DFT results

| Crystal | Symmetry | System | Method | Result |
|---|---|---|---|---|
| AuNiNb₂ | P4/mmm | 197Au Mössbauer spectrum | r2SCAN | quadrupole splitting (Au) -1.55 mm/s; field gradient Vzz (Au) -14.6 ×10²¹ V/m²; field gradient's asymmetry (Au) 0.00 |
| Ir₂Eu₃H₁₂ | P3̄m1 | 193Ir Mössbauer spectrum | r2SCAN | quadrupole splitting (Ir) 0.05 mm/s; field gradient Vzz (Ir) 0.34 ×10²¹ V/m²; field gradient's asymmetry (Ir) 0.00 |
| Ir₂ZrCa | P4/mmm | 193Ir Mössbauer spectrum | r2SCAN | quadrupole splitting (Ir) 1.15 mm/s; field gradient Vzz (Ir) 7.47 ×10²¹ V/m²; field gradient's asymmetry (Ir) 0.00 |
| Sr2ZrIrO6 | I4/m | 193Ir Mössbauer spectrum | r2SCAN | quadrupole splitting (Ir) -0.94 mm/s; field gradient Vzz (Ir) -6.07 ×10²¹ V/m²; field gradient's asymmetry (Ir) 0.00 |
| IrY₅Ge₂ | Pnma | 193Ir Mössbauer spectrum | r2SCAN | quadrupole splitting (Ir) 5.97 mm/s; field gradient Vzz (Ir) 36.1 ×10²¹ V/m²; field gradient's asymmetry (Ir) 0.68 |
| Zr6IrSe2 | P-62m | 193Ir Mössbauer spectrum | r2SCAN | quadrupole splitting (Ir) 4.76 mm/s; field gradient Vzz (Ir) 30.9 ×10²¹ V/m²; field gradient's asymmetry (Ir) 0.00 |
| Ir₃NiSb₁₂ | R3̄ | 193Ir Mössbauer spectrum | r2SCAN+rVV10 | quadrupole splitting (Ir) -0.58 mm/s; field gradient Vzz (Ir) -3.73 ×10²¹ V/m²; field gradient's asymmetry (Ir) 0.12 |
| AuCsBr₄ | C2/c | 197Au Mössbauer spectrum | r2SCAN+rVV10 | quadrupole splitting (Au) 0.50 mm/s; field gradient Vzz (Au) 4.47 ×10²¹ V/m²; field gradient's asymmetry (Au) 0.56 |